Task: estimate the PBEsol result for antipolar Pbca ZrO2 co-doped with 6.25% La and 3.12% Si on the cation sublattice and charge-compensated by 1.56% vacancies on the O sublattice (fully relaxed, single Zr29La2SiO63 SQS) (remark: not checked against measurements).
Answer: shortest pseudocubic lattice parameter 5.067 Å, median of the three pseudocubic lattice parameters 5.118 Å and longest edge of the pseudocubic cell 5.258 Å

Task: estimate the PBE0-D3(BJ) result for the gas-phase reaction GaCl2Br → GaCl2 + Br.
Answer: r(Ga-Br), leaving ligand, reactant geometry 2.243 Å, summed Wiberg-Mayer bond order to the departing ligand 1.06, compliance-based force constant of the bond that breaks 229 N/m, QTAIM charge of the leaving ligand in the reactant -0.46 e and De to unrelaxed fragments 359 kJ/mol

Task: estimate the HSE06 result for an O vacancy near the interface of amorphous Al2O3 on amorphous In3GaZn2O8 (3.3 Å into the amorphous Al2O3 from interface 1, at a site bonded to 4 Al) (remark: one site in one model; shallow levels aren't counted; a lower structure may be missing).
Answer: thermodynamically stable charge state for all Fermi levels in the gap of amorphous In3GaZn2O8 2 e

Task: estimate the PBEsol result for charge-compensated Y/Ti co-doped polar orthorhombic Hf0.5Zr0.5O2 (Pca2_1) with Y on 6.25% and Ti on 3.12% of cation sites and vacancies on 1.56% of O sites (cell relaxed to zero stress, single Zr15Hf14Y2TiO63 SQS, lowest-energy polarization inversion path found with no imposed uniformity, 32 f.u.) (remark: not checked against measurements).
Answer: energy barrier for polarization reversal 25.2 meV per formula unit

Q: What does harmonic transition-state theory on r²SCAN+rVV10//rev-vdW-DF2 give for HCHO* → HCO* + H* on Ir(111) at a MeCp precoverage of 1.9 nm⁻² (periodic surface cell of 1.61 square nanometres) (remark: the same calculation in rev-vdW-DF2 missed its lab check on clean surfaces' barriers; the saddle is mainly another motion than the bond's breaking)?
A: The 200 °C forward rate constant, log10(k/s⁻¹) is 11.8, the 300 °C forward rate constant, log10(k/s⁻¹) is 12.0, the 400 °C forward rate constant, log10(k/s⁻¹) is 12.1 and the log10(k_rev/s⁻¹) at 300 °C, per site at unit coverages is 5.2.

Q: What does PW6B95-D3(BJ)//ωB97X-D3(BJ) give for the vapor-phase ligand metathesis of SiHCl3 with BCl3 giving SiCl4 and BHCl2 (remark: not checked against measurements)?
A: The ΔrH(298 K) is -13.2 kJ/mol.

Q: What does HSE06 ΔSCF on r²SCAN+rVV10 geometries give for a C atom (in C4H12N, which has no bond to the surface; bonded to 2 H, N and C) of reacted BuNH2 (turned into C4H12N (with H from the slab, with no bond to the surface)) on hydroxylated (001) surface of anatase TiO2 with 4.7 terminal OH groups per nm² (θ = 0.78 nm⁻²) (remark: not checked against measurements; the real surface's full reconstruction is left out; other products may be lower)?
A: The core-level C 1s binding-energy shift (relative to C bonded to 2 H, N and C in gaseous BuNH2) is 1.01 eV.

Task: estimate the optB88-vdW//rev-vdW-DF2 result for Ti(CH3)Cl2 adsorbed on Al-terminated Al3Ti(110) (remark: the same calculation in rev-vdW-DF2 missed its lab check).
Answer: formation energy referenced to solid Ti and gas-phase CH4, HCl and H2 -3.53 eV

Q: What does r2SCAN give for a stack of Al2O3 on cation-terminated In0.5Ga0.5As(001) (interface 2, the lower cation-terminated (001) face of In0.5Ga0.5As against Al2O3) (remark: one small model of the interface; the alloy is an ordered stand-in; the same calculation in HSE06 missed its lab check)?
A: The VBM difference, In0.5Ga0.5As minus amorphous Al2O3 is 1.32 eV and the conduction band offset (CBO) of amorphous Al2O3 relative to In0.5Ga0.5As, positive if the amorphous Al2O3 CBM is higher is 2.86 eV.

Q: What does PBEsol + defect scattering theory give for off-center C on Al's site in Ni2Al3 (P-3m1) (the 2d Al site) (remark: not checked against measurements)?
A: The orientationally averaged specific residual resistivity (dilute limit) is 14.9 μΩ cm per at.%.

Task: estimate the HSE06 ΔSCF on r²SCAN geometries result for an In atom (neighbours O at 2.08, 2.15, 2.19, 2.24 and 2.30 Å; nearest metal Zn at 3.08 Å; 2.65 Å from the defect) at interstitial H (charge +1; as a hydroxyl; nearest metals Zn at 2.4 Å, In at 2.6 Å, In at 2.7 Å, Zn at 2.9 Å and Zn at 3.0 Å) in amorphous InGaZnO4 quenched at 3 K/ps (remark: not checked against measurements; a learned potential made the glass; without the cell's charged background, about 0.2 eV higher per unit of positive charge).
Answer: EB(In 3d) − ⟨EB(In 3d, defect-free film)⟩ 0.52 eV

Task: estimate the transition-state theory on ωB97M-V//r²SCAN+rVV10 result for the reaction Mo(CO)6 → Mo(CO)5* + CO at a full inhibitor layer of butylphosphonic acid (bound by BuPO3H2 + OH* → PC4H10O3* + H2O; 3.4 per nm²) on a-SiO2 (4.1 OH/nm²) (10 Pa gas pressure, 1.45 nm² cell) (remark: not checked against measurements; from a constrained structure, not a true saddle; one patch of a glass that a learned potential made; the slab has a lower form; with estimated vibrations).
Answer: log10 of the net turnover frequency in s⁻¹ at 150 °C, neglecting competing reactions -18.1, log10 of the net turnover frequency in s⁻¹ at 250 °C, neglecting competing reactions -14.7 and log10 of the net turnover frequency in s⁻¹ at 350 °C, neglecting competing reactions -12.4